Simulation summary

When infinite-layer CuSrO2 (space group #123) is calculated with r²SCAN (remark: doubtful), the density of states within about 0.2 eV of the Fermi level is 0.167 states/eV per atom.
We ran GGA-PBEsol on BaCd2S3 (space group Cmmm) and found that its density of states within about 0.2 eV of the Fermi level is 0.114 states/eV per atom.
We ran r²SCAN+rVV10 on zincblende SnGe (remark: doubtful) and found that its density of states within about 0.2 eV of the Fermi level is 0.013 states/eV per atom.
When rhombohedral HfTi2BaO6 (space group #155) (P = 9 GPa) is calculated with GGA-PBE, the density of states within about 0.2 eV of the Fermi level is 0.412 states/eV per atom, the spin polarisation near the Fermi level is 34.47 % and the largest spin moment on one atom is 0.466 μB.
We ran GGA-PBEsol on rhombohedral CdGeN2 (space group #160) (in the CdSiN2 lattice) (remark: doubtful) and found that its density of states within about 0.2 eV of the Fermi level is 0.072 states/eV per atom.
When monoclinic Ag (space group #12) ((001)-plane biaxial strain: +2.4%) is calculated with WC, the density of states within about 0.2 eV of the Fermi level is 0.278 states/eV per atom and the mean Fermi velocity is 13.80 10⁵ m/s.
When rutile-type RuO2 ((001)-plane biaxial strain: -3.6%) is calculated with GGA-PBEsol, the density of states within about 0.2 eV of the Fermi level is 0.506 states/eV per atom, the energy relative to the unstrained cell is 40.59 meV/atom and the mean in-plane stress, positive in tension is -18.25 GPa.
When trigonal NiMnCo (space group #156) is calculated with GGA-PBEsol (remark: doubtful), the density of states within about 0.2 eV of the Fermi level is 1.697 states/eV per atom, the mean Fermi velocity is 2.500 10⁵ m/s, the Drude plasma energy (mean over directions) is 5.997 eV, the Drude plasma energy (in the basal plane) is 6.500 eV, the Drude plasma energy (along c) is 4.836 eV and the resistivity times mean free path, ρλ (mean over directions) is 4.193 10⁻¹⁶ Ω m².
When PbSi3C2Ge2 (space group Cmm2) (-3% uniaxial strain along [001]) is calculated with r²SCAN, the density of states within about 0.2 eV of the Fermi level is 0.255 states/eV per atom, the energy relative to the unstrained cell is 5.969 meV/atom and the uniaxial stress, positive in tension is -3.810 GPa.
When hexagonal TiLa4CAs4 (space group #187) (P = 4 GPa) is calculated with GGA-PBE (remark: doubtful), the density of states within about 0.2 eV of the Fermi level is 0.317 states/eV per atom.
When δ-HfN is calculated with WC, the density of states within about 0.2 eV of the Fermi level is 0.306 states/eV per atom and the mean Fermi velocity is 10.83 10⁵ m/s.
When WMo2 (space group Fmmm) is calculated with GGA-PBE, the density of states within about 0.2 eV of the Fermi level is 0.581 states/eV per atom and the mean Fermi velocity is 7.105 10⁵ m/s.